Within HSE06 ΔSCF on r²SCAN geometries, a Ga atom (with a share of the trapped electrons; neighbours O at 1.86, 1.90 and 1.94 Å; nearest metal Ga at 2.48 Å; 3.92 Å from the defect) at interstitial H (charge -1; as a hydroxyl; nearest metals Ga at 2.4 Å, Ga at 2.5 Å, Ga at 2.5 Å, Ga at 2.7 Å and Ga at 2.9 Å) in amorphous ternary oxide containing gallium and zinc in a mole ratio of 5 to 1 (remark: not checked against measurements; a learned potential made the glass; metals trap two of the electrons; includes a lasting rearrangement of the glass; without the cell's charged background, about 0.2 eV higher per unit of positive charge) is found to have a Ga 2p XPS binding energy shift vs. the mean over Ga atoms in the defect-free film of -0.19 eV.
A Ga atom (neighbours O at 1.88, 1.91, 1.92, 1.92 and 1.98 Å; nearest metal Ga at 2.90 Å) in In-Ga-Zn oxide (amorphous, 1:4:1 metal atomic ratio) (defect-free, quenched sample 4) was studied in HSE06 ΔSCF on r²SCAN geometries (remark: not checked against measurements; a learned potential made the glass), where its Ga 2p XPS binding energy shift vs. the mean over Ga atoms in the defect-free film equals 0.19 eV.
Within LAK ΔSCF on r²SCAN geometries, a Ga atom (with a share of the trapped electrons; neighbours O at 1.92, 2.01, 2.01 and 2.11 Å; nearest metal Ga at 2.46 Å; 3.34 Å from the defect) at interstitial H (charge -1; as a hydroxyl; nearest metals Ga at 2.5 Å, Ga at 2.6 Å, Ga at 3.1 Å, Ga at 3.1 Å and Ga at 3.2 Å) in Ga<sub>2</sub>O<sub>3</sub> with an amorphous structure (remark: not checked against measurements; a learned potential made the glass; metals trap two of the electrons; includes a lasting rearrangement of the glass; without the cell's charged background, about 0.2 eV higher per unit of positive charge) is found to have a Ga 2p XPS binding energy shift vs. the mean over Ga atoms in the defect-free film of -1.03 eV.
A Ga atom (with a share of the trapped electrons; neighbours O at 1.92, 1.95 and 1.96 Å; H at 2.03 Å; nearest metal Ga at 2.38 Å; 1.36 Å from the defect) at an O vacancy holding one H (charge -1; as H on metal; the missing O was bonded to 3 Ga; nearest metals Ga at 1.4 Å, Ga at 1.9 Å, Ga at 2.0 Å, Ga at 3.2 Å and Ga at 3.5 Å) in amorphous ternary oxide containing indium and gallium in a mole ratio of 1 to 5 was studied in LAK ΔSCF on r²SCAN geometries (remark: not checked against measurements; a learned potential made the glass; metals trap two of the electrons, and in HSE06 such forms are almost never as stable as charge +1; without the cell's charged background, about 0.2 eV higher per unit of positive charge), where its Ga 2p XPS binding energy shift vs. the mean over Ga atoms in the defect-free film equals -0.32 eV.